Calculated properties

compound, method, strongest IR peak position [cm-1], integrated molar absorption coefficient of the strongest IR band [km/mol], total intensity of the IR-active modes [km/mol], highest LO frequency of the IR-active modes [cm-1]
beta-NaFeO2-type GaLiSe2, r²SCAN, 236, 135, 1009, 368